DFT results

- Ge (germanium) (space group Fd-3m, #227), C substituting for Ge at an undissociated screw dislocation, Burgers vector 1/2⟨110⟩, line along ⟨110⟩, core structure: glide set, reconstructed with a double period, one defect per 16.1 Å of line: r2SCAN shortest bond length of C at the dislocation core in the 0 charge state 2.05 Å, Loewdin partial charge of the carbon atom at the dislocation core, for overall defect charge 0 -0.63 e, separation between the most favourable binding site and the centre of the dislocation core in charge state 0 4.3 Å, percentage excess in Voronoi volume, in the pristine core, at its preferred site in charge state 0 -3.3 %